r2SCAN+U predicts that KMnNpCl6 (P-31c, No. 163) has an E_above_hull of 44 meV/atom and a theoretical density of 3.24 g/cm^3. DFT-r2SCAN predicts that CsNpF8 (P4/nmm) has a Cs 5p orbital occupancy per atom of 6.0, a VBM-referenced center of mass of the occupied Cs 5p partial DOS of -3.22 eV, a Np 6d orbital occupancy per atom of 1.3, a VBM-referenced center of mass of the occupied Np 6d partial DOS of -2.96 eV, a Np 5f orbital occupancy per atom of 3.2 and a VBM-referenced center of mass of the occupied Np 5f partial DOS of -2.07 eV. DFT-r2SCAN predicts that Mg6Ni2Rh (Immm, No. 71) has a σ_abs/V for a small spherical nanoparticle in water at λ = 400–700 nm of 18 μm²/μm³ and a σ_abs/V for a small spherical nanoparticle in water at λ = 700–1350 nm of 4.9 μm²/μm³. r2SCAN+rVV10 predicts that K3Ga2Sb2 (Immm, No. 71) has an abs(CQ) for Sb of 202 MHz and a position of the highest-frequency peak in the antimony NQR spectrum of 57.9 MHz. r2SCAN+rVV10 gives Rb3TlPu2Se6 (C2/m, No. 12) a hole effective mass mh* at 20° from [100] of 1.1 mₑ, a hole effective mass along b of 3.2 mₑ and a hole effective mass at 20° from the c* axis of 6.9 mₑ. r2SCAN+rVV10 gives In2(C2O4)(SeO3)2·4H2O (P-1, No. 2) a mh* (DOS) of 4.1 mₑ, a NV (300 K) of 2.1e+20 per cm³ and a valence-band separation Ev1 − Ev2 of 0.31 eV. r2SCAN+rVV10 predicts that Al2Te3 (Cc) has a valence-band separation Ev1 − Ev2 of 0.13 eV. r2SCAN+rVV10 gives (C2H10N2)Br2 (C2/m, No. 12) an average partial charge on carbon by Bader partitioning of 0.29 e, an average partial charge on hydrogen by Bader partitioning of 0.32 e, an average partial charge on nitrogen by Bader partitioning of -1.13 e and an average partial charge on bromine by Bader partitioning of -0.75 e. r2SCAN+rVV10 gives LiSrPaSe4 (Imma, No. 74) an abs(CQ) for Sr of 31.7 MHz, a position of the highest-frequency peak in the strontium NQR spectrum of 5.15 MHz, a Pa-site Vzz of 35.2 ×10²¹ V/m² and an EFG asymmetry parameter η at the Pa site of 0.58. r2SCAN+rVV10 gives K(H2)(SH) (Pmc2_1, No. 26) an in-plane effective electron mass m*e,∥ of 1.1 mₑ, an electron density-of-states effective mass of 1.8 mₑ, an electron effective density of states (Nc) at 300 K of 5.8e+19 per cm³, an energy difference between the first and second conduction bands of 1.37 eV, a hole eff. mass of 1.5 mₑ and an in-plane hole effective mass of 1.0 mₑ. DFT-r2SCAN gives Rh2PtSn2 (Cmc2_1, No. 36) (remark: metallic, and in good metals electrons carry most of the heat) a ratio of bulk modulus to shear modulus of 5.37, a vl of 4.02 km s⁻¹, a transverse wave speed cT of 1.55 km s⁻¹, an average sound velocity of 1.76 km s⁻¹, a Debye temperature of 204 K and a minimum phonon thermal conductivity of 0.60 W/m·K. r2SCAN+U shifted to the HSE06 gap gives Cs3K3CoF8 (C2/m, No. 12) a RI (long-wavelength limit) of 1.47, an ε_inf of 2.15, a n(589 nm) of 1.48, a long-wavelength birefringence of 0.002, a birefringence at 589 nm of 0.002 and a Vd of 70. r2SCAN+rVV10 predicts that Cs5IF4 (C2/m, No. 12) has a Cs 5p orbital occupancy per atom of 5.9, a VBM-referenced center of mass of the occupied Cs 5p partial DOS of -7.33 eV, an I 5p orbital occupancy per atom of 5.7, a VBM-referenced center of mass of the occupied I 5p partial DOS of -0.91 eV, a F 2p orbital occupancy per atom of 5.8 and a VBM-referenced center of mass of the occupied F 2p partial DOS of -2.28 eV. DFT-r2SCAN gives Mn3Ga (Fm-3m, No. 225) a formation energy from the elements of -0.16 eV atom⁻¹. DFT-r2SCAN predicts that CsGdTe3O8 (R-3, No. 148) has an average volume per atom of 17.6 Å3/atom. r2SCAN shifted to the HSE06 gap predicts that YWN3 (R3c, No. 161) has an ordinary-ray index of refraction at a wavelength of 589 nm of 3.73 and a refractive index at 589 nm for light polarized along c of 3.19. r2SCAN+rVV10 shifted to the HSE06 gap predicts that AgIn5Te4Se4 (P-42m, No. 111) has a computed absorption onset energy minus bandgap of 0.21 eV, a direct optical absorption onset E_onset at 10 μm⁻¹ of 2.23 eV, an α_dir(589 nm) of 6.0 per μm and a limiting efficiency of a 0.5-micrometre-thick solar cell based on the direct absorption spectrum of 19.7 %. r2SCAN+rVV10 predicts that KHg2InBr8 (P-1, No. 2) has an abs(CQ) for In of 203 MHz and a position of the highest-frequency peak in the indium NQR spectrum of 33.8 MHz. DFT-r2SCAN gives Pt9Cu2Zn (P4/mmm, No. 123) a Drude plasma frequency of 5.45 eV, a √⟨v_F²⟩ of 4.72 ×10⁵ m/s, a product of electrical resistivity ρ and carrier mean free path λ of 8.72 ×10⁻¹⁶ Ω m², a smallest principal plasma frequency of 5.19 eV, a maximum Drude plasma frequency of 5.57 eV and a ρ × λ (best axis) of 8.30 ×10⁻¹⁶ Ω m². DFT-r2SCAN predicts that WMn2B4 (Immm, No. 71) has an unscreened free-carrier plasma energy ħω_p of 4.67 eV, a minimum Drude plasma frequency over polarization directions of 4.20 eV, a percentage of solar radiation absorbed by an opaque slab of 42 %, a daylight transmission at 10 nm thickness of 22 %, a spectral width of the hyperbolic regime of 0.00 eV and an interband ε2 averaged over 800–2500 nm of 36. r2SCAN with spin–orbit coupling predicts that C9H12O5 (P21) has a VB spin splitting of 0.00 meV and a conduction-band spin splitting Δc of 0.00 meV. DFT-r2SCAN gives the 119Sn Mössbauer parameters of FeIn2SnO6 (P1, No. 1) a δ(Sn) relative to CaSnO3 or SnO2 of 0.31 mm/s, a quadrupole splitting ΔEQ of Sn of -0.30 mm/s, a Sn-site Vzz of 3.50 ×10²¹ V/m² and an EFG asymmetry parameter η at the Sn site of 0.46. DFT-HSE06 predicts that Ni3OF5 (P2_1, No. 4) has a computed band-gap energy of 2.78 eV. r2SCAN with spin–orbit coupling predicts that C6H28As4N2O20Zn4 (P-1, No. 2) has a r2SCAN+SOC band gap of 3.98 eV.